Computed values

Ta substituting for Cu at the Σ5 (310)[001] symmetric tilt grain boundary in θ-CuAl2 (one solute atom per 0.91 nm²) was studied in RPBE (remark: not checked against measurements; a lower, rearranged form isn't counted; may depend strongly on the coverage), where its Rice-Wang change in the work of separation per solute atom (negative if embrittling) (solute at its most stable site on either fracture surface) equals -0.01 eV. Within r2SCAN-D4//ωB97X-D3(BJ), the gas-phase dissociative electron attachment e⁻ + W(CO)4(NMe3) → W(CO)3(NMe3)⁻ + CO (remark: not checked against measurements) is found to have a thermochemical threshold energy at 0 K of 1.01 eV. the surface step Ir(acac)(CO)$_{2}$* → Ir(acac)(CO)* + CO* on H-precovered Ir(211) (5.5 H/nm²) (1.82 nm² cell, acac: acetylacetonate) was studied in optB88-vdW//rev-vdW-DF2 (remark: the same calculation in rev-vdW-DF2 missed its lab check on clean surfaces' barriers), where its energy of the transition state relative to the gas-phase reactant equals -2.72 eV and its energy of the transition state less that on the clean surface, both relative to the gas equals 1.52 eV. The reaction Cr(NMe2)2* + F* → Cr vacancy + CrF(NMe2)2(g) at a top Cr atom (originally bonded to 5 F) on five-coordinate site of CrF$_{3}$(01$\bar{1}$2) (simulation cell with a 1.27 nm² cross-section parallel to the surface) was studied in rev-vdW-DF2//r2SCAN+rVV10 (remark: not checked against measurements; a state may be metastable; another spin state is close in energy; includes a rearrangement of the surface; its electronic state is in doubt), where its desorption energy of the etch product equals 4.65 eV.